{"compound": "NaZnAsO4 (sodium zinc arsenate)", "space_group": "I-4", "method": "r2SCAN+D4", "remark": "without LO-TO splitting", "highest-frequency Γ mode without LO–TO splitting [cm⁻¹]": 838}